{"formula": "the reaction SiClI3* → SiI3* + Cl* on Si-terminated tetragonal MoSi2(112)", "xc": "rev-vdW-DF2", "remark": "this method missed its lab check; an adsorbate has partly split; the barrier may be far too high, as the path may not begin at the reactant's lowest pose; DFT didn't follow the whole path; an earlier saddle may be higher", "activation barrier relative to the adsorbed reactant [eV]": 0.85}
{"formula": "CH₃Br_ads → CH₃_ads + Br_ads on aluminum-terminated Al₃Ti(110)", "xc": "r2SCAN+rVV10//rev-vdW-DF2", "remark": "the same calculation in rev-vdW-DF2 missed its lab check", "activation barrier relative to the adsorbed reactant [eV]": 0.70, "transition-state energy relative to the gas-phase reactant [eV]": 0.32}
{"formula": "reaction (Cp)* → CHCHCHCHCH* on N/Ti-terminated TiN(100)", "xc": "RPBE//rev-vdW-DF2", "activation barrier relative to the adsorbed reactant [eV]": 2.60}
{"formula": "transfer of one hydrogen atom from adsorbed AlH(N(CH₃)₂) to the Al/Ir-terminated IrAl(110) surface (leaving adsorbed Al(N(CH₃)₂))", "xc": "rev-vdW-DF2", "remark": "this method missed its lab check; a bond is so stretched that an adsorbate may be little more than its pieces", "activation barrier relative to the adsorbed reactant [eV]": 0.14}
{"formula": "bond-breaking step that turns adsorbed AlFI into adsorbed AlF plus iodine adatom on Al/Rh-terminated RhAl(110)", "xc": "r2SCAN+rVV10//rev-vdW-DF2", "remark": "the same calculation in rev-vdW-DF2 missed its lab check; a pose with a barely broken bond is lower; DFT didn't follow the whole path; the top lies below the separated reactants or products", "activation barrier relative to the adsorbed reactant [eV]": -0.01}
{"formula": "elementary step SiH₂N(C(CH₃)(NCH₃))(CH₃)* → SiH₂* + Me-amd* on NiSi(111) with mixed Ni/Si termination", "case": "Me-amd: N,N'-dimethylacetamidinate", "xc": "optB88-vdW//rev-vdW-DF2", "remark": "the same calculation in rev-vdW-DF2 missed its lab check", "activation barrier relative to the adsorbed reactant [eV]": 0.93}
{"formula": "SiCl₂CH₃(ads) → SiClCH₃(ads) + Cl(ads) on the Mo(110) surface", "xc": "RPBE//rev-vdW-DF2", "remark": "further bonds break past the saddle", "activation barrier relative to the adsorbed reactant [eV]": 0.07}
{"formula": "the reaction SiBr3Cl* → SiBr3* + Cl* on Si-terminated TiSi(210) (axes b < c < a)", "xc": "RPBE//rev-vdW-DF2", "remark": "the path may rise further; only an estimate, as no saddle converged; the reactant is unbound in this method, so this means little", "activation barrier relative to the adsorbed reactant [eV]": 0.32}
{"formula": "loss of SiH from cyclo[CH(SiH)CHCHCHCH](a) to give Cp(a) + SiH(a) on δ-phase Ni₂Si (Ni-terminated (100) surface, cell edges b < a < c)", "xc": "RPBE//rev-vdW-DF2", "activation barrier relative to the adsorbed reactant [eV]": 0.61}
{"formula": "decomposition of Co(CO)₄* to Co(CO)₃* + CO* on Si-terminated CoSi₂(111) with an overlayer of 16.1 Si atoms nm⁻²", "case": "1.12 nm² of surface per periodic cell", "xc": "RPBE//rev-vdW-DF2", "remark": "the barrier may be too high, as the path starts above the reactants' lowest state", "activation barrier relative to the adsorbed reactant [eV]": 0.75, "Ea,rev (from separately adsorbed products) [eV]": 0.03, "transition-state energy relative to the gas-phase reactant [eV]": 0.21}
{"formula": "CF₂O(ads) → CFO(ads) + F(ads) on the Ir(211) surface", "xc": "rev-vdW-DF2", "remark": "this method missed its lab check", "activation barrier relative to the adsorbed reactant [eV]": 0.31, "transition-state energy relative to the gas-phase reactant [eV]": -0.78}
{"formula": "reaction Ru(Me-amd)2(CO)* → Ru(Me-amd)2* + CO* on Ru(10-11)", "case": "Me-amd: N,N'-dimethylacetamidinate", "xc": "optB88-vdW//rev-vdW-DF2", "remark": "the same calculation in rev-vdW-DF2 missed its lab check", "activation barrier relative to the adsorbed reactant [eV]": 0.26}
{"formula": "CHCCHCHC* → CCHCHC* + CH* on Ni(111)", "xc": "r2SCAN+rVV10//rev-vdW-DF2", "remark": "the same calculation in rev-vdW-DF2 missed its lab check", "activation barrier relative to the adsorbed reactant [eV]": 1.06}
{"formula": "SiCl₃N(CH₃)₂* → N(CH₃)₂* + SiCl₃* on Ru/Si-terminated RuSi(110) with the CsCl structure", "xc": "rev-vdW-DF2", "remark": "this method missed its lab check; only an estimate, as no saddle converged", "activation barrier relative to the adsorbed reactant [eV]": 1.06, "transition-state energy relative to the gas-phase reactant [eV]": 0.32}
{"formula": "reaction RhO(chd)* → Rh(chd)* + O* on Rh(111)", "case": "chd: 1,3-cyclohexadiene", "xc": "optB88-vdW//rev-vdW-DF2", "remark": "the same calculation in rev-vdW-DF2 missed its lab check", "activation barrier relative to the adsorbed reactant [eV]": 0.08}
{"formula": "CHCHCHCHCHC(ads) → CHCHCCHCHC(ads) + H(ads) on the Co(0001) surface", "xc": "optB88-vdW//rev-vdW-DF2", "remark": "the same calculation in rev-vdW-DF2 missed its lab check", "activation barrier relative to the adsorbed reactant [eV]": 0.76}
{"formula": "SiHCH₃(ads) → SiCH₃(ads) + H(ads) on Si-terminated RhSi(011) (MnP type, axes b < a < c)", "xc": "RPBE//rev-vdW-DF2", "activation barrier relative to the adsorbed reactant [eV]": 0.31}
{"formula": "reaction Ta((CH3)3CN)(N(CH3)2)2(NH)* → Ta((CH3)3CN)(N(CH3)2)2* + NH* on N-terminated ε-TaN(10-11)", "xc": "r2SCAN+rVV10//rev-vdW-DF2", "remark": "the same calculation in rev-vdW-DF2 missed its lab check", "activation barrier relative to the adsorbed reactant [eV]": 0.72}
{"formula": "reaction AlH2(Cp)* → AlH(Cp)* + H* on Al-terminated RuAl(100)", "xc": "RPBE//rev-vdW-DF2", "remark": "the saddle has no imaginary mode on a rigid slab", "activation barrier relative to the adsorbed reactant [eV]": 0.92, "transition-state energy relative to the gas-phase reactant [eV]": -0.68}
{"formula": "formation of Mo(NH)F₄* and F* from Mo(NH)F₅* on the Mo/N-terminated β-Mo₂N(001) slab", "xc": "r2SCAN+rVV10//rev-vdW-DF2", "remark": "the same calculation in rev-vdW-DF2 missed its lab check; may include the slab's own magnetism", "activation barrier relative to the adsorbed reactant [eV]": 0.38}
{"formula": "bond-breaking step that turns adsorbed SiHN(CH₃)₂ into adsorbed SiN(CH₃)₂ plus hydrogen adatom on Co/Si-terminated CoSi(100)", "xc": "r2SCAN+rVV10//rev-vdW-DF2", "remark": "the same calculation in rev-vdW-DF2 missed its lab check; the slab's lower magnetic state isn't used; the top lies below the separated reactants or products", "activation barrier relative to the adsorbed reactant [eV]": 0.41}
{"formula": "Al–I bond cleavage in Al(acac)I* giving Al(acac)* + I* on Al₃Sc(111) with Al/Sc termination", "case": "acac: acetylacetonate", "xc": "rev-vdW-DF2", "remark": "this method missed its lab check", "activation barrier relative to the adsorbed reactant [eV]": 0.32}
{"formula": "the reaction Co(tmeda)Cl2* → Co(CH3N(CH3)CH2CHN(CH3)CH3)Cl2* + H* on Al/Co-terminated CoAl(110)", "case": "tmeda: tetramethylethylenediamine", "xc": "RPBE//rev-vdW-DF2", "remark": "may include the slab's own magnetism", "activation barrier relative to the adsorbed reactant [eV]": 2.38}
{"formula": "SiN(CH₃)₂(ads) → N(CH₃)₂(ads) + Si(ads) on the W(110) surface", "xc": "optB88-vdW//rev-vdW-DF2", "remark": "the same calculation in rev-vdW-DF2 missed its lab check", "activation barrier relative to the adsorbed reactant [eV]": 0.46}